Simulation summary

1. hexagonal Sc₃Ru₃AsP₂ [P-62m]: DFT-r2SCAN average volume of scandium atoms by Bader partitioning 10.1 Å^3, average volume of ruthenium atoms by Bader partitioning 18.0 Å^3, average volume of arsenic atoms by Bader partitioning 15.4 Å^3, average volume of phosphorus atoms by Bader partitioning 19.4 Å^3
2. cubic MoIn₄ [Im-3m]: DFT-r2SCAN average volume of molybdenum atoms by Bader partitioning 20.2 Å^3, average volume of indium atoms by Bader partitioning 27.1 Å^3
3. tetragonal Zr₅CuZn₄ [P4/mmm]: DFT-r2SCAN average volume of zirconium atoms by Bader partitioning 16.7 Å^3, average volume of copper atoms by Bader partitioning 19.0 Å^3, average volume of zinc atoms by Bader partitioning 19.7 Å^3
4. monoclinic Dy₂Pt₉Ge₃ [C2/c]: DFT-r2SCAN average volume of dysprosium atoms by Bader partitioning 14.2 Å^3, average volume of platinum atoms by Bader partitioning 18.8 Å^3, average volume of germanium atoms by Bader partitioning 12.0 Å^3
5. orthorhombic Ca₂PtCuAl₄ [Amm2]: DFT-r2SCAN average volume of calcium atoms by Bader partitioning 14.1 Å^3, average volume of platinum atoms by Bader partitioning 38.1 Å^3, average volume of copper atoms by Bader partitioning 27.2 Å^3, average volume of aluminum atoms by Bader partitioning 15.6 Å^3
6. Ag2TeS [C2]: DFT-r2SCAN average volume of silver atoms by Bader partitioning 20.1 Å^3, average volume of tellurium atoms by Bader partitioning 30.2 Å^3, average volume of sulfur atoms by Bader partitioning 23.0 Å^3
7. tetragonal CaNi₂Zn₂ [I4/mmm]: DFT-r2SCAN average volume of calcium atoms by Bader partitioning 13.5 Å^3, average volume of nickel atoms by Bader partitioning 17.0 Å^3, average volume of zinc atoms by Bader partitioning 16.8 Å^3
8. tetragonal K₂SnCl₆: r²SCAN+rVV10 average volume of potassium atoms by Bader partitioning 21.8 Å^3, average volume of tin atoms by Bader partitioning 12.2 Å^3, average volume of chlorine atoms by Bader partitioning 31.0 Å^3
9. triclinic SrGa [P-1]: DFT-r2SCAN average volume of strontium atoms by Bader partitioning 22.7 Å^3, average volume of gallium atoms by Bader partitioning 36.1 Å^3
10. hexagonal LaPtAl [P-62m]: DFT-r2SCAN average volume of lanthanum atoms by Bader partitioning 21.1 Å^3, average volume of platinum atoms by Bader partitioning 31.4 Å^3, average volume of aluminum atoms by Bader partitioning 13.1 Å^3
11. ScRu2Ga2 [P4/mbm]: DFT-r2SCAN average volume of scandium atoms by Bader partitioning 10.8 Å^3, average volume of ruthenium atoms by Bader partitioning 19.6 Å^3, average volume of gallium atoms by Bader partitioning 12.8 Å^3
12. trigonal FePtPaO₆ [P-31c]: r²SCAN+U average volume of iron atoms by Bader partitioning 8.0 Å^3, average volume of platinum atoms by Bader partitioning 12.4 Å^3, average volume of protactinium atoms by Bader partitioning 15.3 Å^3, average volume of oxygen atoms by Bader partitioning 12.0 Å^3
13. monoclinic KZn₄(BO₃)₃ [P2/c]: DFT-r2SCAN average volume of potassium atoms by Bader partitioning 21.7 Å^3, average volume of zinc atoms by Bader partitioning 10.7 Å^3, average volume of boron atoms by Bader partitioning 1.6 Å^3, average volume of oxygen atoms by Bader partitioning 16.1 Å^3
14. CoF2 [Pbcn]: r²SCAN+U average volume of cobalt atoms by Bader partitioning 9.2 Å^3, average volume of fluorine atoms by Bader partitioning 12.7 Å^3
15. tetragonal Sr₅B₄TeO₁₄ [P4/mnc]: DFT-r2SCAN average volume of strontium atoms by Bader partitioning 16.6 Å^3, average volume of boron atoms by Bader partitioning 1.5 Å^3, average volume of tellurium atoms by Bader partitioning 8.5 Å^3, average volume of oxygen atoms by Bader partitioning 14.7 Å^3
16. triclinic C₁₃H₉F₂NO [P-1]: r²SCAN+rVV10 average volume of carbon atoms by Bader partitioning 9.7 Å^3, average volume of hydrogen atoms by Bader partitioning 5.4 Å^3, average volume of oxygen atoms by Bader partitioning 17.9 Å^3, average volume of nitrogen atoms by Bader partitioning 13.7 Å^3, average volume of fluorine atoms by Bader partitioning 15.1 Å^3
17. tetragonal Sr₂AgZn₃Ge₄ [P-4m2]: DFT-r2SCAN average volume of strontium atoms by Bader partitioning 19.0 Å^3, average volume of silver atoms by Bader partitioning 21.3 Å^3, average volume of zinc atoms by Bader partitioning 16.9 Å^3, average volume of germanium atoms by Bader partitioning 23.9 Å^3
18. monoclinic Mo₂CoPt₈ [C2/m]: DFT-r2SCAN average volume of molybdenum atoms by Bader partitioning 12.3 Å^3, average volume of cobalt atoms by Bader partitioning 10.2 Å^3, average volume of platinum atoms by Bader partitioning 16.3 Å^3
19. monoclinic Nb₂NiTe₆ [C2/m]: r²SCAN+rVV10 average volume of nickel atoms by Bader partitioning 15.3 Å^3, average volume of niobium atoms by Bader partitioning 15.1 Å^3, average volume of tellurium atoms by Bader partitioning 32.8 Å^3
20. Y5TeSe4 [C2/m]: r²SCAN+rVV10 average volume of yttrium atoms by Bader partitioning 16.4 Å^3, average volume of tellurium atoms by Bader partitioning 38.2 Å^3, average volume of selenium atoms by Bader partitioning 31.6 Å^3
21. FePd3Au [C2/c]: DFT-r2SCAN average volume of iron atoms by Bader partitioning 10.9 Å^3, average volume of palladium atoms by Bader partitioning 15.5 Å^3, average volume of gold atoms by Bader partitioning 17.6 Å^3
22. monoclinic CaAu₃AlSn [C2/c]: DFT-r2SCAN average volume of calcium atoms by Bader partitioning 13.9 Å^3, average volume of gold atoms by Bader partitioning 28.5 Å^3, average volume of aluminum atoms by Bader partitioning 7.2 Å^3, average volume of tin atoms by Bader partitioning 23.9 Å^3
23. orthorhombic Sc₂FeCo₂ [Immm]: DFT-r2SCAN average volume of scandium atoms by Bader partitioning 11.3 Å^3, average volume of iron atoms by Bader partitioning 17.4 Å^3, average volume of cobalt atoms by Bader partitioning 18.7 Å^3
24. monoclinic Cs₂PuI₂Br₄ [C2/m]: r²SCAN+U average volume of cesium atoms by Bader partitioning 41.9 Å^3, average volume of plutonium atoms by Bader partitioning 19.6 Å^3, average volume of iodine atoms by Bader partitioning 52.2 Å^3, average volume of bromine atoms by Bader partitioning 42.6 Å^3
25. tetragonal La₁₂ZrIn₃ [P4/mmm]: DFT-r2SCAN average volume of lanthanum atoms by Bader partitioning 30.4 Å^3, average volume of zirconium atoms by Bader partitioning 37.5 Å^3, average volume of indium atoms by Bader partitioning 40.9 Å^3
26. La3MgAl2 [P-3m1]: DFT-r2SCAN average volume of lanthanum atoms by Bader partitioning 27.3 Å^3, average volume of magnesium atoms by Bader partitioning 21.1 Å^3, average volume of aluminum atoms by Bader partitioning 34.9 Å^3
27. monoclinic CsK₂In₃Br₆ [C2/m]: r²SCAN+rVV10 average volume of cesium atoms by Bader partitioning 34.5 Å^3, average volume of potassium atoms by Bader partitioning 21.2 Å^3, average volume of indium atoms by Bader partitioning 30.8 Å^3, average volume of bromine atoms by Bader partitioning 39.0 Å^3
28. RbHoS2 [R-3m]: r²SCAN+rVV10 average volume of rubidium atoms by Bader partitioning 26.9 Å^3, average volume of holmium atoms by Bader partitioning 15.3 Å^3, average volume of sulfur atoms by Bader partitioning 32.0 Å^3
29. orthorhombic La₂AgAu [Pmc2₁]: DFT-r2SCAN average volume of lanthanum atoms by Bader partitioning 25.4 Å^3, average volume of silver atoms by Bader partitioning 29.3 Å^3, average volume of gold atoms by Bader partitioning 32.3 Å^3
30. Ba4Ga2O [P21/m]: r²SCAN+rVV10 average volume of barium atoms by Bader partitioning 34.9 Å^3, average volume of gallium atoms by Bader partitioning 47.1 Å^3, average volume of oxygen atoms by Bader partitioning 17.8 Å^3
31. cubic BaB₆ [Pm-3m]: DFT-r2SCAN average volume of barium atoms by Bader partitioning 21.9 Å^3, average volume of boron atoms by Bader partitioning 9.3 Å^3
32. rhombohedral SnAs₃ [R-3m]: DFT-r2SCAN average volume of tin atoms by Bader partitioning 23.8 Å^3, average volume of arsenic atoms by Bader partitioning 24.6 Å^3